r2SCAN on HSE06 geometries run on monoclinic HfO2 (P2_1/c, No. 14), Li in an interstitial position adjacent to a C-on-O substitution, charge 0, spin 1/2, on the O site with 4 Hf at a mean 2.20 Å, about C1 symmetry, nucleus: O with 4 Hf at 2.12 to 2.28 Å, 2.72 Å from the atom with the most spin finished: nuclear quadrupole coupling constant of ¹⁷O = 0.72 MHz, spin density integrated over the atom's Voronoi cell = 0.026 electrons